At the DFT (PBE) level, Ge4 Ni2 Pd1 Pt1 (Pm) shows a shortest distance from Ni to its first shell of neighbours of 2.451 Å and a longest distance from Ni to its first shell of neighbours of 2.941 Å.
According to DFT (PBE), Co2 Ni3 Si10 (C2/m) has a shortest distance from Ni to its first shell of neighbours of 2.331 Å and a longest distance from Ni to its first shell of neighbours of 2.371 Å.
At the DFT (PBEsol) level, Ni3Zn3Ge2 (Pm) shows a shortest distance from Ni to its first shell of neighbours of 2.489 Å and a longest distance from Ni to its first shell of neighbours of 2.745 Å.
According to DFT (PBE), Nb1 Ni2 Sc1 (Pm) has a shortest distance from Ni to its first shell of neighbours of 2.619 Å and a longest distance from Ni to its first shell of neighbours of 3.053 Å.
At the DFT (PBEsol) level, Ag3 Cu2 Ni1 Sn2 (Pm) shows a shortest distance from Ni to its first shell of neighbours of 2.620 Å and a longest distance from Ni to its first shell of neighbours of 3.020 Å.
At the DFT (PBEsol) level, C2 Co3 Ni1 (Pm) shows a shortest distance from Ni to its first shell of neighbours of 1.912 Å and a longest distance from Ni to its first shell of neighbours of 1.928 Å.
At the DFT (PBEsol) level, Fe2 Ni2 Pt1 (Cm) shows a shortest distance from Ni to its first shell of neighbours of 2.444 Å and a longest distance from Ni to its first shell of neighbours of 2.630 Å.
According to DFT (PBE), Be2NiZnAl2 (Pm) has a shortest distance from Ni to its first shell of neighbours of 2.266 Å and a longest distance from Ni to its first shell of neighbours of 2.671 Å.
According to DFT (PBE), PtNi3 (P2/m) has a shortest distance from Ni to its first shell of neighbours of 2.487 Å and a longest distance from Ni to its first shell of neighbours of 3.107 Å.
At the DFT (PBEsol) level, Ge2 Ni3 Pt1 Si2 (Pm) shows a shortest distance from Ni to its first shell of neighbours of 2.292 Å and a longest distance from Ni to its first shell of neighbours of 2.799 Å.
According to DFT (PBEsol), CoNiB2 (P21/m) has a shortest distance from Ni to its first shell of neighbours of 2.077 Å and a longest distance from Ni to its first shell of neighbours of 2.162 Å.
According to DFT (PBE), Ge2 Ir1 Ni7 Si6 (Pm) has a shortest distance from Ni to its first shell of neighbours of 2.269 Å and a longest distance from Ni to its first shell of neighbours of 2.880 Å.